DFT results

CsHg2InSe4 [I222], Al substituting for Hg, 1 in 8
functional: DFT (PBEsol)
cell length a: 6.881 Å
lattice constant b: 8.027 Å
unit cell dimension c: 9.376 Å
doped-site bond distance d_avg, averaged over the 2 nearest neighbours: 2.385 Å
volume change per atom: -1.784 %

RbK2Cu3As2 [R-3m, no. 166], Bi incorporated on the As sublattice (Bi_As), 1/8 substitution
functional: r2SCAN meta-GGA
cell length a: 5.854 Å
unit cell dimension c: 20.84 Å
doped-site bond distance d_avg, averaged over the 3 nearest neighbours: 2.577 Å
volume change per atom: 2.928 %

La6Al2NO [Fm-3m, no. 225]
functional: r2SCAN meta-GGA
cell length a: 10.13 Å

Ni5B3 [Fmmm, no. 69], Pt incorporated on the Ni sublattice (Pt_Ni) (4-fold site), 1/20 substitution
functional: r2SCAN meta-GGA
cell length a: 7.373 Å
lattice constant b: 7.388 Å
unit cell dimension c: 10.17 Å
doped-site bond distance d_avg, averaged over the 4 nearest neighbours: 2.157 Å
volume change per atom: 2.647 %